DFT results

When triclinic PbSnCd₂As₂Sb₂ (P1) is calculated with r²SCAN, the average nearest-neighbor distance around Pb (CN = 4) is 2.825 Å.

We ran r²SCAN on monoclinic PbGeSi₂C₂Sn₂ (C2) and found that its average nearest-neighbor distance around Pb (CN = 4) is 2.699 Å.

When triclinic PbTiCaO₅ (P-1) is calculated with PBEsol, the average nearest-neighbor distance around Pb (CN = 4) is 2.110 Å.